Crystal, System, Method, Remark, Result
amorphous InGaZnO4 of low density (4.75 g/cm³), metal atom (of those within 4 Å) whose 1s level changes most at interstitial H (charge +1), DFT-r2SCAN, such values missed their lab check; a learned potential made the glass; some sites aren't minima in HSE06; some sites include a lasting rearrangement of the glass, size of the quadrupole coupling C_Q of ⁶⁷Zn (mean over 11 sites where that is Zn) 35.3 MHz; size of the quadrupole coupling C_Q of ⁶⁷Zn (lowest of 11 sites where that is Zn) 9.4 MHz; size of the quadrupole coupling C_Q of ⁶⁷Zn (highest of 11 sites where that is Zn) 55.7 MHz; scatter (1σ) of the size of the quadrupole coupling C_Q of ⁶⁷Zn (over 11 sites where that is Zn) 17.2 MHz; size of the quadrupole coupling C_Q of ⁶⁷Zn (mean over the 4 sites where it's bonded to 3 O) 50.9 MHz; size of the quadrupole coupling C_Q of ⁶⁷Zn (mean over the 7 sites where it's bonded to 4 O) 26.3 MHz
non-crystalline In–Ga–Zn oxide with [In]:[Ga]:[Zn] = 4:2:3, nearest metal to an H on metal at an O vacancy holding one H (charge -1; with two electrons trapped on metals), HSE06 on r2SCAN geometries, such values missed their lab check; a learned potential made the glass; most sites may ionize in a larger cell; most sites are probably less stable than at charge +1, size of the quadrupole coupling C_Q of ⁶⁷Zn (mean over 5 sites where that is Zn) 21.0 MHz; size of the quadrupole coupling C_Q of ⁶⁷Zn (lowest of 5 sites where that is Zn) 15.4 MHz; size of the quadrupole coupling C_Q of ⁶⁷Zn (highest of 5 sites where that is Zn) 26.4 MHz; scatter (1σ) of the size of the quadrupole coupling C_Q of ⁶⁷Zn (over 5 sites where that is Zn) 4.8 MHz
Ga-Zn-O in the amorphous phase (Ga:Zn at. ratio 1:5), metal with a share of the trapped electrons at an O vacancy (charge 0), LAK on r2SCAN geometries, such values missed their lab check; a learned potential made the glass, size of the quadrupole coupling C_Q of ⁶⁷Zn (mean over 10 sites where that is Zn) 25.1 MHz; size of the quadrupole coupling C_Q of ⁶⁷Zn (lowest of 10 sites where that is Zn) 11.6 MHz; size of the quadrupole coupling C_Q of ⁶⁷Zn (highest of 10 sites where that is Zn) 40.6 MHz; scatter (1σ) of the size of the quadrupole coupling C_Q of ⁶⁷Zn (over 10 sites where that is Zn) 10.6 MHz; size of the quadrupole coupling C_Q of ⁶⁷Zn (mean over the 3 sites where it's bonded to 2 O) 39.0 MHz; size of the quadrupole coupling C_Q of ⁶⁷Zn (mean over the 7 sites where it's bonded to 3 O) 19.2 MHz
In-Zn-O in the amorphous phase (In:Zn at. ratio 1:2), metal with a share of the trapped electrons at interstitial H (charge -1; with two electrons trapped on metals), LAK on r2SCAN geometries, such values missed their lab check; a learned potential made the glass; most sites may ionize in a larger cell; most sites are probably less stable than at charge +1, size of the quadrupole coupling C_Q of ⁶⁷Zn (mean over 4 sites where that is Zn) 18.5 MHz; size of the quadrupole coupling C_Q of ⁶⁷Zn (lowest of 4 sites where that is Zn) 15.6 MHz; size of the quadrupole coupling C_Q of ⁶⁷Zn (highest of 4 sites where that is Zn) 23.5 MHz; scatter (1σ) of the size of the quadrupole coupling C_Q of ⁶⁷Zn (over 4 sites where that is Zn) 3.6 MHz
In-Zn-O in the amorphous phase (In:Zn at. ratio 1:5), metal atom (of those within 4 Å) whose 1s level changes most at an O vacancy (charge +2), DFT-r2SCAN, such values missed their lab check; a learned potential made the glass; some sites include a lasting rearrangement of the glass, size of the quadrupole coupling C_Q of ⁶⁷Zn (mean over 7 sites where that is Zn) 40.5 MHz; size of the quadrupole coupling C_Q of ⁶⁷Zn (lowest of 7 sites where that is Zn) 11.9 MHz; size of the quadrupole coupling C_Q of ⁶⁷Zn (highest of 7 sites where that is Zn) 58.7 MHz; scatter (1σ) of the size of the quadrupole coupling C_Q of ⁶⁷Zn (over 7 sites where that is Zn) 19.6 MHz
amorphous In-Ga-Zn oxide (In:Ga:Zn = 2:1:1), nearest metal to an H on metal at an O vacancy holding one H (charge -1; with two electrons trapped on metals), LAK on r2SCAN geometries, such values missed their lab check; a learned potential made the glass; most sites may ionize in a larger cell; some sites include a lasting rearrangement of the glass; most sites are probably less stable than at charge +1, size of the quadrupole coupling C_Q of ⁶⁷Zn (mean over 6 sites where that is Zn) 16.7 MHz; size of the quadrupole coupling C_Q of ⁶⁷Zn (lowest of 6 sites where that is Zn) 6.5 MHz; size of the quadrupole coupling C_Q of ⁶⁷Zn (highest of 6 sites where that is Zn) 24.7 MHz; scatter (1σ) of the size of the quadrupole coupling C_Q of ⁶⁷Zn (over 6 sites where that is Zn) 6.1 MHz
amorphous In-Zn oxide (In:Zn = 1:1), metal with a share of the trapped electrons at interstitial H (charge -1; with two electrons trapped on metals), HSE06 on r2SCAN geometries, such values missed their lab check; a learned potential made the glass; some sites may ionize in a larger cell; most sites include a lasting rearrangement of the glass; most sites are probably less stable than at charge +1, size of the quadrupole coupling C_Q of ⁶⁷Zn (mean over 6 sites where that is Zn) 13.7 MHz; size of the quadrupole coupling C_Q of ⁶⁷Zn (lowest of 6 sites where that is Zn) 9.9 MHz; size of the quadrupole coupling C_Q of ⁶⁷Zn (highest of 6 sites where that is Zn) 19.6 MHz; scatter (1σ) of the size of the quadrupole coupling C_Q of ⁶⁷Zn (over 6 sites where that is Zn) 3.8 MHz
non-crystalline In–Ga–Zn oxide with [In]:[Ga]:[Zn] = 1:1:2, nearest metal to an H on metal at an O vacancy holding two H (charge 0), DFT-r2SCAN, such values missed their lab check; a learned potential made the glass; some sites include a lasting rearrangement of the glass, size of the quadrupole coupling C_Q of ⁶⁷Zn (mean over 4 sites where that is Zn) 18.9 MHz; size of the quadrupole coupling C_Q of ⁶⁷Zn (lowest of 4 sites where that is Zn) 12.6 MHz; size of the quadrupole coupling C_Q of ⁶⁷Zn (highest of 4 sites where that is Zn) 33.4 MHz; scatter (1σ) of the size of the quadrupole coupling C_Q of ⁶⁷Zn (over 4 sites where that is Zn) 9.8 MHz
amorphous In-Ga-Zn oxide (In:Ga:Zn = 5:1:6), metal atom (of those within 4 Å) whose 1s level changes most at interstitial H (charge +1), LAK on r2SCAN geometries, such values missed their lab check; a learned potential made the glass; some sites include a lasting rearrangement of the glass, size of the quadrupole coupling C_Q of ⁶⁷Zn (mean over 8 sites where that is Zn) 22.5 MHz; size of the quadrupole coupling C_Q of ⁶⁷Zn (lowest of 8 sites where that is Zn) 13.5 MHz; size of the quadrupole coupling C_Q of ⁶⁷Zn (highest of 8 sites where that is Zn) 31.7 MHz; scatter (1σ) of the size of the quadrupole coupling C_Q of ⁶⁷Zn (over 8 sites where that is Zn) 6.5 MHz
In-Zn-O in the amorphous phase (In:Zn at. ratio 1:3), nearest metal to an H on metal at an O vacancy holding two H (charge 0), LAK on r2SCAN geometries, such values missed their lab check; a learned potential made the glass; some sites include a lasting rearrangement of the glass, size of the quadrupole coupling C_Q of ⁶⁷Zn (mean over 7 sites where that is Zn) 20.1 MHz; size of the quadrupole coupling C_Q of ⁶⁷Zn (lowest of 7 sites where that is Zn) 14.4 MHz; size of the quadrupole coupling C_Q of ⁶⁷Zn (highest of 7 sites where that is Zn) 31.0 MHz; scatter (1σ) of the size of the quadrupole coupling C_Q of ⁶⁷Zn (over 7 sites where that is Zn) 5.3 MHz
non-crystalline In–Ga–Zn oxide with [In]:[Ga]:[Zn] = 1:2:1, metal atom (of those within 4 Å) whose 1s level changes most at interstitial H (charge +1), DFT-r2SCAN, such values missed their lab check; a learned potential made the glass; some sites include a lasting rearrangement of the glass, size of the quadrupole coupling C_Q of ⁶⁷Zn (mean over 5 sites where that is Zn) 23.8 MHz; size of the quadrupole coupling C_Q of ⁶⁷Zn (lowest of 5 sites where that is Zn) 18.2 MHz; size of the quadrupole coupling C_Q of ⁶⁷Zn (highest of 5 sites where that is Zn) 30.1 MHz; scatter (1σ) of the size of the quadrupole coupling C_Q of ⁶⁷Zn (over 5 sites where that is Zn) 5.2 MHz; size of the quadrupole coupling C_Q of ⁷¹Ga (mean over 5 sites where that is Ga) 19.1 MHz; size of the quadrupole coupling C_Q of ⁷¹Ga (lowest of 5 sites where that is Ga) 11.7 MHz
Ga-Zn-O in the amorphous phase (Ga:Zn at. ratio 1:2), metal with a share of the trapped electrons at interstitial H (charge -1; with two electrons trapped on metals), LAK on r2SCAN geometries, such values missed their lab check; a learned potential made the glass; some sites may ionize in a larger cell; some sites include a lasting rearrangement of the glass; most sites are probably less stable than at charge +1, size of the quadrupole coupling C_Q of ⁶⁷Zn (mean over 9 sites where that is Zn) 25.1 MHz; size of the quadrupole coupling C_Q of ⁶⁷Zn (lowest of 9 sites where that is Zn) 17.7 MHz; size of the quadrupole coupling C_Q of ⁶⁷Zn (highest of 9 sites where that is Zn) 41.3 MHz; scatter (1σ) of the size of the quadrupole coupling C_Q of ⁶⁷Zn (over 9 sites where that is Zn) 6.9 MHz; size of the quadrupole coupling C_Q of ⁷¹Ga (mean over 5 sites where that is Ga) 21.5 MHz; size of the quadrupole coupling C_Q of ⁷¹Ga (lowest of 5 sites where that is Ga) 17.6 MHz
non-crystalline In–Ga–Zn oxide with [In]:[Ga]:[Zn] = 1:1:4, metal with a share of the trapped electrons at interstitial H (charge -1; with two electrons trapped on metals), LAK on r2SCAN geometries, such values missed their lab check; a learned potential made the glass; most sites may ionize in a larger cell; some sites include a lasting rearrangement of the glass; most sites are probably less stable than at charge +1, size of the quadrupole coupling C_Q of ⁶⁷Zn (mean over 9 sites where that is Zn) 19.4 MHz; size of the quadrupole coupling C_Q of ⁶⁷Zn (lowest of 9 sites where that is Zn) 11.5 MHz; size of the quadrupole coupling C_Q of ⁶⁷Zn (highest of 9 sites where that is Zn) 31.2 MHz; scatter (1σ) of the size of the quadrupole coupling C_Q of ⁶⁷Zn (over 9 sites where that is Zn) 6.9 MHz
non-crystalline In–Ga–Zn oxide with [In]:[Ga]:[Zn] = 5:1:3, metal with a share of the trapped electrons at an O vacancy (charge 0), LAK on r2SCAN geometries, such values missed their lab check; a learned potential made the glass; some sites may ionize in a larger cell, size of the quadrupole coupling C_Q of ⁶⁷Zn (mean over 5 sites where that is Zn) 24.2 MHz; size of the quadrupole coupling C_Q of ⁶⁷Zn (lowest of 5 sites where that is Zn) 10.4 MHz; size of the quadrupole coupling C_Q of ⁶⁷Zn (highest of 5 sites where that is Zn) 31.4 MHz; scatter (1σ) of the size of the quadrupole coupling C_Q of ⁶⁷Zn (over 5 sites where that is Zn) 8.8 MHz